DFT results

formula, space group, case, method, remark, result
AlN, P63mc, "ordered Zn-for-Al substitution (1 per 8 Al sites), wurtzite phase, neutral Al7ZnN8 cell with P3m1 symmetry, sheared on the (10-10) plane in the [-12-10] direction, all other stresses relaxed to zero", r²SCAN, -, energy increase ΔE relative to the unsheared crystal at 21% shear strain 132.7 meV atom⁻¹; energy increase ΔE relative to the unsheared crystal at 23.3% shear strain 158.5 meV atom⁻¹; energy increase ΔE relative to the unsheared crystal at 24.5% shear strain 172.7 meV atom⁻¹; energy increase ΔE relative to the unsheared crystal at 26.2% shear strain 192.5 meV atom⁻¹; energy increase ΔE relative to the unsheared crystal at 28% shear strain 211.5 meV atom⁻¹
GaN, P63mc, "hexagonal wurtzite, shear plane (0001), shear direction [1-100], cell otherwise free to deform", r²SCAN, -, energy increase ΔE relative to the unsheared crystal at 21% shear strain 141.8 meV atom⁻¹; energy increase ΔE relative to the unsheared crystal at 24.5% shear strain 188.4 meV atom⁻¹; energy increase ΔE relative to the unsheared crystal at 28% shear strain 238.6 meV atom⁻¹; energy increase ΔE relative to the unsheared crystal at 31.5% shear strain 291.4 meV atom⁻¹; energy increase ΔE relative to the unsheared crystal at 33.3% shear strain 319.0 meV atom⁻¹; energy increase ΔE relative to the unsheared crystal at 35% shear strain 344.7 meV atom⁻¹
ZrN, Fm-3m, "tensile axis ∥ [100], all other σ_ij = 0", r²SCAN, -, strain energy at 1% tensile strain 1.8 meV atom⁻¹; strain energy at 2.5% tensile strain 10.6 meV atom⁻¹; strain energy at 5% tensile strain 38.8 meV atom⁻¹; strain energy at 7.5% tensile strain 79.8 meV atom⁻¹
Si, Fd-3m, [100] compression with full transverse and shear relaxation, r²SCAN, -, strain energy at 0.8% compressive strain 0.5 meV atom⁻¹; strain energy at 2% compressive strain 3.4 meV atom⁻¹; strain energy at 4% compressive strain 13.3 meV atom⁻¹; strain energy at 6% compressive strain 29.6 meV atom⁻¹; strain energy at 8% compressive strain 51.5 meV atom⁻¹; strain energy at 10% compressive strain 78.3 meV atom⁻¹
W, Im-3m, hydrostatic tensile loading, r²SCAN, past the first instability in r2SCAN, stored elastic energy at 12% mean normal strain 1434.0 meV atom⁻¹; stored elastic energy at 14% mean normal strain 1839.0 meV atom⁻¹; stored elastic energy at 16% mean normal strain 2264.4 meV atom⁻¹; stored elastic energy at 18% mean normal strain 2703.3 meV atom⁻¹; stored elastic energy at 20% mean normal strain 3150.0 meV atom⁻¹
SiO2, P3121, "α-quartz structure, in shear on (11-20) along [0001], other stresses relaxed", r²SCAN, "the indices depend on the axes' setting, which may be turned 180° about c from the usual one", energy increase ΔE relative to the unsheared crystal at 1.4% shear strain 0.4 meV atom⁻¹; energy increase ΔE relative to the unsheared crystal at 3.5% shear strain 2.5 meV atom⁻¹; energy increase ΔE relative to the unsheared crystal at 7% shear strain 9.6 meV atom⁻¹; energy increase ΔE relative to the unsheared crystal at 8.8% shear strain 14.8 meV atom⁻¹; energy increase ΔE relative to the unsheared crystal at 9.6% shear strain 17.7 meV atom⁻¹; energy increase ΔE relative to the unsheared crystal at 10.1% shear strain 19.1 meV atom⁻¹
GaAs, F-43m, "ordered alloy with Sb on 1 of 8 As sites, neutral Ga8As7Sb cell of symmetry F-43m, in shear on (111) along [11-2], other stresses relaxed", r²SCAN, -, energy increase ΔE relative to the unsheared crystal at 1.4% shear strain 0.7 meV atom⁻¹; energy increase ΔE relative to the unsheared crystal at 3.5% shear strain 3.4 meV atom⁻¹; energy increase ΔE relative to the unsheared crystal at 7% shear strain 12.7 meV atom⁻¹; energy increase ΔE relative to the unsheared crystal at 10.5% shear strain 27.3 meV atom⁻¹; energy increase ΔE relative to the unsheared crystal at 14% shear strain 46.5 meV atom⁻¹; energy increase ΔE relative to the unsheared crystal at 17.5% shear strain 69.5 meV atom⁻¹
C, Fd-3m, "in tension along [110], other stresses relaxed", r²SCAN, past the first instability in r2SCAN, strain energy at 20% tensile strain 529.8 meV atom⁻¹; strain energy at 22.5% tensile strain 632.3 meV atom⁻¹; strain energy at 25% tensile strain 735.6 meV atom⁻¹; strain energy at 27.5% tensile strain 837.9 meV atom⁻¹; strain energy at 30% tensile strain 937.6 meV atom⁻¹
InAs, F-43m, "tensile axis ∥ [110], all other σ_ij = 0", r²SCAN, -, strain energy at 15% tensile strain 115.5 meV atom⁻¹; strain energy at 17.5% tensile strain 148.8 meV atom⁻¹; strain energy at 20% tensile strain 183.5 meV atom⁻¹; strain energy at 22.5% tensile strain 218.9 meV atom⁻¹; strain energy at 25% tensile strain 253.3 meV atom⁻¹; strain energy at 27.5% tensile strain 285.1 meV atom⁻¹
TiN, Fm-3m, "in tension along [100], other stresses relaxed", r²SCAN, past the first instability in r2SCAN, strain energy at 10% tensile strain 115.0 meV atom⁻¹; strain energy at 12.5% tensile strain 162.3 meV atom⁻¹; strain energy at 15% tensile strain 210.8 meV atom⁻¹; strain energy at 17.5% tensile strain 258.6 meV atom⁻¹
MoSi2, I4/mmm, "C11b crystal, compressed along [001], cell otherwise free to relax", r²SCAN, past the first instability in r2SCAN, strain energy at 18% compressive strain 1085.7 meV atom⁻¹; strain energy at 20% compressive strain 1400.2 meV atom⁻¹; strain energy at 22% compressive strain 1782.6 meV atom⁻¹; strain energy at 24% compressive strain 2247.7 meV atom⁻¹; strain energy at 26% compressive strain 2808.3 meV atom⁻¹; strain energy at 28% compressive strain 3480.9 meV atom⁻¹
La2O3, P-3m1, "A-type structure, in tension along [10-10], other stresses relaxed", r²SCAN, -, strain energy at 15% tensile strain 71.2 meV atom⁻¹; strain energy at 17.5% tensile strain 93.4 meV atom⁻¹; strain energy at 20% tensile strain 117.9 meV atom⁻¹; strain energy at 22.5% tensile strain 144.1 meV atom⁻¹; strain energy at 24% tensile strain 160.2 meV atom⁻¹; strain energy at 25% tensile strain 171.0 meV atom⁻¹
BAs, F-43m, fully relaxed (111)[-1-12] shear deformation, r²SCAN, -, energy increase ΔE relative to the unsheared crystal at 1.4% shear strain 1.0 meV atom⁻¹; energy increase ΔE relative to the unsheared crystal at 3.5% shear strain 6.6 meV atom⁻¹; energy increase ΔE relative to the unsheared crystal at 7% shear strain 26.9 meV atom⁻¹; energy increase ΔE relative to the unsheared crystal at 10.5% shear strain 61.5 meV atom⁻¹; energy increase ΔE relative to the unsheared crystal at 14% shear strain 110.9 meV atom⁻¹; energy increase ΔE relative to the unsheared crystal at 17.5% shear strain 174.8 meV atom⁻¹
Mo, Im-3m, fully relaxed (110)[001] shear deformation, r²SCAN, -, energy increase ΔE relative to the unsheared crystal at 21% shear strain 205.8 meV atom⁻¹; energy increase ΔE relative to the unsheared crystal at 24.5% shear strain 271.3 meV atom⁻¹; energy increase ΔE relative to the unsheared crystal at 28% shear strain 343.7 meV atom⁻¹; energy increase ΔE relative to the unsheared crystal at 31.5% shear strain 420.5 meV atom⁻¹; energy increase ΔE relative to the unsheared crystal at 35% shear strain 496.8 meV atom⁻¹; energy increase ΔE relative to the unsheared crystal at 38.5% shear strain 567.5 meV atom⁻¹
Al, Fm-3m, "in tension along [100], other stresses relaxed", r²SCAN, -, strain energy at 1% tensile strain 0.5 meV atom⁻¹; strain energy at 2.5% tensile strain 3.0 meV atom⁻¹; strain energy at 5% tensile strain 11.6 meV atom⁻¹; strain energy at 7.5% tensile strain 25.1 meV atom⁻¹; strain energy at 10% tensile strain 43.1 meV atom⁻¹; strain energy at 12.5% tensile strain 64.9 meV atom⁻¹
Pd, Fm-3m, "in tension along [110], other stresses relaxed", r²SCAN, "a lower, probably false magnetic state was set aside; run without spin, though a magnetic state lies lower at the highest stress", strain energy at 1% tensile strain 0.5 meV atom⁻¹; strain energy at 2.5% tensile strain 2.7 meV atom⁻¹; strain energy at 3.8% tensile strain 5.4 meV atom⁻¹; strain energy at 4.4% tensile strain 6.9 meV atom⁻¹; strain energy at 5% tensile strain 8.4 meV atom⁻¹; strain energy at 7.5% tensile strain 15.1 meV atom⁻¹